First-principles data

a-InGaO (In:Ga = 3:1), Ga atom (neighbours O at 1.79, 1.82 and 1.83 Å; H at 1.67 Å; nearest metal Ga at 3.06 Å; 1.67 Å from the defect) at an O vacancy holding one H (charge -1; as H on metal; the missing O was bonded to 2 In and 2 Ga; nearest metals Ga at 2.0 Å, In at 2.2 Å, In at 2.4 Å, Ga at 2.5 Å and Ga at 3.3 Å); LAK ΔSCF on r²SCAN geometries (remark: not checked against measurements; a learned potential made the glass; it may ionize in a larger cell; metals trap two of the electrons, and in HSE06 such forms are almost never as stable as charge +1; includes a lasting rearrangement of the glass; without the cell's charged background, about 0.2 eV higher per unit of positive charge); core-level Ga 2p binding-energy shift (relative to its element's mean in the defect-free film) -0.15 eV
wurtzite GaN doped with 8.33% Sc on the cation sites, (0001) layer biaxially strained by 0%, one Ga44Sc4N48 quasirandom cell, no configurational averaging; r²SCAN (remark: not checked against measurements); electromechanical coupling kt² 2.4 %
bare Mo(110), Xe atom (bonded to Mo of the surface) of reacted XeF2 (split into Xe (on Mo) and 2 × F (on Mo)), coverage 0.89 per nm²; r²SCAN+rVV10 (remark: other products may be lower); bond length Xe-Mo (to the surface) 3.21 Å; height above the adsorbate-free surface's top heavy atom 3.2 Å
α-quartz SiO2 [P3221], S on O's site, charge +1, spin 1/2, about C1 symmetry, nucleus: Si with 3 O at 1.58 to 1.59 Å and 1 S at 2.17 Å, 2.17 Å from the atom with the most spin, mean of 2 alike; PBEsol on HSE06 geometries (remark: the isotropic part lacks core polarization); isotropic ²⁹Si hyperfine coupling a 18.6 MHz; axial ²⁹Si hyperfine coupling b (A∥ = a + 2b) 0.37 MHz
substrate-free film of 6 cation layers cut parallel to (10-10) from a wurtzite-type AlN crystal (P63mc), clean surface, 3×2 supercell; r²SCAN+rVV10 (remark: not checked against measurements); surface energy (mean of both faces) 2.64 J/m2; energy relative to the bulk wurtzite (P63mc) phase 423.8 meV per cation; magnitude of the difference between its faces' vacuum levels 0.00 eV
MoSi2 (moly disilicide) [I4/mmm], off-center substitutional O at the Si site; r²SCAN + defect scattering theory (remark: not checked against measurements; only the initial slope, as a whole at.% may add far less; may not be converged with the cell's size); residual resistivity in the dilute limit (averaged over directions) 124 μΩ cm per at.%; residual resistivity in the dilute limit (along a) 111 μΩ cm per at.%; residual resistivity in the dilute limit (along c) 149 μΩ cm per at.%
InAs [F-43m], Y on In's site at the intrinsic stacking fault on (111), charge 0; r²SCAN (VASP); relaxation volume (far from the fault) 10.3 Å³
the reaction C6H6* + O* → cyclo[CCHCHCHCHCH]* + OH* on Ru(10-15); harmonic transition-state theory on optB88-vdW//rev-vdW-DF2 (remark: the same calculation in rev-vdW-DF2 missed its lab check on barriers); log10 of the forward rate constant in s⁻¹ (200 °C, per site at unit coverages) -2.1; log10 of the forward rate constant in s⁻¹ (300 °C, per site at unit coverages) 0.5; log10 of the forward rate constant in s⁻¹ (400 °C, per site at unit coverages) 2.3; log10 of the backward rate constant in s⁻¹ (300 °C, per site at unit coverages) 2.4
Hf2Si (dihafnium silicide) [I4/mcm], substitutional C on the Si site; r²SCAN; relaxation volume (192-site supercell) -10.6 Å³; distance from the defect atom to the nearest Si atom 2.23 Å; displacement of the C defect atom from the center of its site 0.35 Å
FSG dielectric (SiOF) with [F] = 7 at.% (Si36F8O68), one He atom, diffusion bottleneck in one simulation cell, ring of 9 Si + 9 O, center 1.73 Å from the nearest unperturbed host atom, closest contact d(He–F) = 2.23 Å; r²SCAN on r²SCAN+rVV10 geometries (remark: not checked against measurements; the glass is a bond-switching model); barrier to permeation (highest point of the easiest path through the glass, relative to the free gas) 0.31 eV; barrier to diffusion (highest point of the easiest path through the glass, relative to the lowest site) 0.32 eV
Mo adatom on free-standing 1H-WS2 monolayer with a WS_3 vacancy cut from the upper face, one W removed with three of its S neighbours; RPBE on r²SCAN+rVV10 geometries (remark: the same calculation in r2SCAN+rVV10 missed its lab check); binding energy (at its deepest site, against the free atom, positive if bound) 7.10 eV; energy relative to an adatom on the pristine sheet (at its deepest site) -6.78 eV
gas-phase reaction [HfEt4]2 → 2 HfEt4; r²SCAN-D4//PBE0-D3(BJ) (remark: not checked against measurements); dissociation enthalpy at 298 K 47.9 kJ/mol